DFT results

At the RPBE//rev-vdW-DF2 level, SiCl4* dissociation into SiCl3* and Cl* on Si-terminated Mo3Si(110) with 14.8 preadsorbed F atoms per nm² (slab area 1.35 × 10⁻¹⁴ cm² per cell) (remark: the layer has a lower arrangement that the search missed; the barrier may be too high, as the path starts above the reactants' lowest state; the surface itself rearranges; the layer rearranges into a higher form than its reference, and a lower one may exist; may include a further rebuilding of the surface; no saddle was found on the path) shows an E_max of the proposed path vs. gas-phase reactant of 3.72 eV. According to RPBE//rev-vdW-DF2, the reaction AlH3(N(CH3)3)* → AlH3* + N(CH3)3* on Al-terminated γ-TiAl(110) precovered with 6.6 I per nm² (slab area 1.37 × 10⁻¹⁴ cm² per cell) (remark: the surface itself rearranges; the layer rearranges into a higher form than its reference, and a lower one may exist; may include a further rebuilding of the surface; any barrier to entering the layer is left out; no saddle, and the path may rise further) has an E_max of the proposed path vs. gas-phase reactant of 1.03 eV. According to RPBE//rev-vdW-DF2, H transfer from adsorbed SiH3Cl to the surface, leaving adsorbed SiH2Cl, on Si-terminated C54-TiSi2(111) already bearing 3.7 N(CH3)2 per square nanometer (slab area 1.36 × 10⁻¹⁴ cm² per cell) (remark: any barrier to entering the layer is left out; no saddle, as the path falls straight to the products) has an E_max of the proposed path vs. gas-phase reactant of 0.99 eV. At the RPBE//rev-vdW-DF2 level, SiH3CH3* dissociation into SiH2CH3* and H* on Si-terminated TaSi2(10-12) with 6.5 preadsorbed I atoms per nm² (slab area 1.53 × 10⁻¹⁴ cm² per cell) (remark: the barrier may be far too high, as the path may not begin at the reactant's lowest pose; the surface itself rearranges; the layer rearranges into a higher form than its reference, and a lower one may exist; the search may have missed a lower arrangement of the layer; the barrier may be far too high, as the top wasn't joined to the reactant; getting through the layer probably has a higher barrier; no saddle, as the path falls straight to the products) shows an E_max of the proposed path vs. gas-phase reactant of 2.19 eV. At the rev-vdW-DF2 level, MoO2F2* → MoO2F* + F* on Mo(110) precovered with 10.7 Si/nm² (slab area 1.12 × 10⁻¹⁴ cm² per cell) (remark: this method missed its lab check on clean surfaces' barriers; no saddle, as the path falls straight to the products) shows an E_max of the proposed path vs. gas-phase reactant of -2.12 eV. According to r2SCAN+rVV10//rev-vdW-DF2, Al(C2H5)3(ads) → Al(C2H5)2(ads) + C2H5(ads) on Al3Ta(110) (Al termination, Ta precoverage 17.9 nm⁻²) (slab area 1.4 × 10⁻¹⁴ cm² per cell) (remark: the same calculation in rev-vdW-DF2 missed its lab check on clean surfaces' barriers; no saddle, as the path falls straight to the products) has an E_max of the proposed path vs. gas-phase reactant of -4.17 eV. According to r2SCAN+rVV10//rev-vdW-DF2, the reaction RhCl3* → RhCl2* + Cl* on Rh(111) precovered with 5.0 C2H5 per nm² (1.01 nm² cell) (remark: the same calculation in rev-vdW-DF2 missed its lab check on clean surfaces' barriers; no saddle, and the path may rise further; the slab's lower magnetic state isn't used) has an E_max of the proposed path vs. gas-phase reactant of -3.97 eV. At the r2SCAN+rVV10//rev-vdW-DF2 level, the breakup of surface-bound SiHI3 into an adsorbed SiHI2 fragment and one iodine adatom on the scandium/silicon-terminated (010) face of ScSi (c the shortest axis, b the longest) (remark: the same calculation in rev-vdW-DF2 missed its lab check; it probably has a faster way to split; no saddle, as the path falls straight to the products; a reactant or product has no intact minimum) shows an E_max of the proposed path vs. gas-phase reactant of -4.30 eV. According to rev-vdW-DF2, SiH3CH3* → SiH2CH3* + H* on Ni/Si-terminated NiSi(111) with 1.9 EtCp/nm² preadsorbed (slab area 1.54 × 10⁻¹⁴ cm² per cell) (remark: this method missed its lab check on clean surfaces' barriers; any barrier to entering the layer is left out; no saddle was found on the path) has an E_max of the proposed path vs. gas-phase reactant of -0.33 eV. According to r2SCAN+rVV10//rev-vdW-DF2, O3* → O2* + O* on Ru(0001) already carrying 2.9 × 10¹⁴ C2H5/cm² (slab area 1.02 × 10⁻¹⁴ cm² per cell) (remark: the same calculation in rev-vdW-DF2 missed its lab check on clean surfaces' barriers; the layer rearranges into a higher form than its reference, and a lower one may exist; the search may have missed a lower arrangement of the layer; no saddle, as the path falls straight to the products; a reactant or product has no intact minimum) has an E_max of the proposed path vs. gas-phase reactant of -3.45 eV. According to rev-vdW-DF2, the reaction Cu(hfac)(vtms)* → Cu(hfac)* + vtms* on Al-terminated θ-CuAl2(001) precovered with 5.5 C2H5 per nm² (1.83 nm² cell, hfac: hexafluoroacetylacetonate, vtms: vinyltrimethylsilane, SiC5H12) (remark: this method missed its lab check on clean surfaces' barriers; the surface itself rearranges; no saddle was found on the path) has an E_max of the proposed path vs. gas-phase reactant of 0.38 eV. At the optB88-vdW//rev-vdW-DF2 level, the reaction RuO4* → RuO3* + O* on Ru/Si-terminated CsCl-type RuSi(110) precovered with 7.2 CH3 per nm² (0.97 nm² cell) (remark: the same calculation in rev-vdW-DF2 missed its lab check on clean surfaces' barriers; the surface itself rearranges; no saddle, and the path may rise further) shows an E_max of the proposed path vs. gas-phase reactant of -4.26 eV. At the RPBE//rev-vdW-DF2 level, the elementary step SiHI3* → SiHI2* + I* at the Co/Si-terminated (110) surface of CoSi2 (remark: an earlier saddle may be higher; it probably has a faster way to split; no saddle, and the path may rise further) shows an E_max of the proposed path vs. gas-phase reactant of 0.48 eV. At the r2SCAN+rVV10//rev-vdW-DF2 level, Al(CH3CH(CH2)CH3)2(EtCp)(a) → Al(CH3CH(CH2)CH3)(EtCp)(a) + CH3CH(CH2)CH3(a) on aluminum-terminated NiAl(100) (remark: the same calculation in rev-vdW-DF2 missed its lab check; no saddle was found on the path) shows an E_max of the proposed path vs. gas-phase reactant of -2.90 eV.